Computed values

rev-vdW-DF2 predicts that solid Ba(C5Me5)2(C4H13N3) (C4H13N3 has SMILES NCCNCCN) (molecular crystal, sp. gr. C2/c, Z_prim = 4, one ordered configuration of the disordered crystal) has a wavenumber of the softest optical mode at Γ of 12 1/cm.